Simulation summary

At the r²SCAN level, the (101) surface plane of tetragonal Ti₄MnGaAl₂ (#123) shows a WF of 4.12 eV.